First-principles data

With DFT (r2SCAN), we obtain for the (110) surface of LiBaCuSiTe4 (space group I-4) a γ_surf of 0.36 J/m2.
Calculations on the (010) surface of Ba2PbGe2O7 (space group P-1) with r2SCAN+rVV10 (remark: perhaps lowered by a distortion) yield a γ_surf of 0.48 J/m2.
Calculations on the (100) surface plane of SrNiGa₃ (space group I4mm) (non-spin-polarized) with DFT (r2SCAN) yield a γ_surf of 1.00 J/m2.
With DFT (r2SCAN), we obtain for the (110) surface of Zr5AgIn2 (space group Cmmm) a γ_surf of 1.54 J/m2.
Calculations on the (201) surface of Y4RhSe3 (space group Cmmm) with DFT (r2SCAN) yield a γ_surf of 0.72 J/m2.
Calculations on the (100) surface of Na2SiS3 (space group Cmc21) with DFT (r2SCAN) yield a γ_surf of 0.23 J/m2.
With r2SCAN+rVV10, we obtain for the (150) surface plane of Ba₂InN (space group Cmcm) a γ_surf of 0.45 J/m2.
Calculations on the (210) surface plane of Ca₆TiO₈ (space group Fm-3m) with DFT (r2SCAN) yield a γ_surf of 1.22 J/m2.
Calculations on the (001) surface plane of BaSrSiO₄ (space group P2₁/c) with DFT (r2SCAN) yield a γ_surf of 0.80 J/m2.
With DFT (r2SCAN), we obtain for the (11-20) surface plane of corundum-type titanium sesquioxide (space group R-3c) a γ_surf of 1.45 J/m2.
Calculations on the (10-13) surface plane of W₂Te₃Se (space group P3m1) with r2SCAN+rVV10 (remark: may be polar) yield a γ_surf of 0.83 J/m2.
Calculations on the (001) surface of BaCrO4 (space group Pnma) (no spin) with r2SCAN+U yield a γ_surf of 0.37 J/m2.
Calculations on the (10-10) surface of Na2SeS (space group P-3m1) with r2SCAN+rVV10 yield a γ_surf of 0.40 J/m2.
With DFT (r2SCAN), we obtain for the (0001) surface plane of Pd₄Pb (space group R-3m) a γ_surf of 1.00 J/m2.
Calculations on the (101) surface plane of SnGe₂F₈ (space group P2₁/c) with r2SCAN+rVV10 yield a γ_surf of 0.18 J/m2.
With DFT (r2SCAN), we obtain for the (011) surface plane of Ba₂PtH₄ (space group Pbcm) (remark: may be polar) a γ_surf of 0.54 J/m2.
Calculations on the (0001) surface plane of KC₆ (space group P6₃/mmc) with r2SCAN+rVV10 yield a γ_surf of 0.32 J/m2.
With r2SCAN+rVV10, we obtain for the (01-18) surface plane of AcPaC₂ (space group R-3m) (remark: perhaps lowered by a distortion) a γ_surf of 1.16 J/m2.
Calculations on the (0001) surface plane of Ti₃B₈O₆N₈ (space group P-3) with DFT (r2SCAN) yield a γ_surf of 0.06 J/m2.
With DFT (r2SCAN), we obtain for the (100) surface plane of Ag₂BeSnS₄ (space group I-4) a γ_surf of 0.58 J/m2.
With DFT (r2SCAN), we obtain for the (100) surface plane of Nb₆O (space group Pmma) a γ_surf of 1.98 J/m2.
With r2SCAN+rVV10, we obtain for the (11-1) surface plane of Os₂As₂TeSe (space group P2₁) (remark: may be polar) a γ_surf of 1.57 J/m2.
Calculations on the (001) surface plane of NbMo₂ZnN (space group P4/nmm) with DFT-PBEsol yield a γ_surf of 1.01 J/m2.
With DFT (r2SCAN), we obtain for the (11-1) surface plane of EuZn₇V₁₆O₄₈ (space group C2/m) (remark: perhaps lowered by a distortion) a γ_surf of 0.88 J/m2.